At the PBEsol ΔSCF on r2SCAN+rVV10 geometries level, a surface Ir atom (bonded to H and 9 Ir; level with the adsorbate-free surface's top heavy atom; one of 4 alike) beside reacted AsH3 (split into As (on Ir) and 3 × H (on Ir)) on clean (111) surface of iridium (adsorption density 0.98 nm⁻²) (remark: its lab check passed, but had no case like this; other products may be lower) shows a core-level Ir 4f7/2 binding energy (from the Fermi level, calibrated to one measured line) of 60.37 eV and a core-level Ir 4f7/2 binding-energy shift (relative to the substrate's own line) of -0.44 eV.